Computed values

compound & space group & theory & remark & net spin moment [μB/atom] \\
\hline
Zn2AgBO4 & I-42m & r²SCAN+rVV10 & - & 0.00 \\
BiTe (bismuth monotelluride) & P-3m1 & optB86b-vdW & - & 0.00 \\
Sr2PO3N & Pnma & r²SCAN & - & 0.00 \\
Mn4NdCa3O12 & Pm & r²SCAN & 4f moments left out & 0.65 \\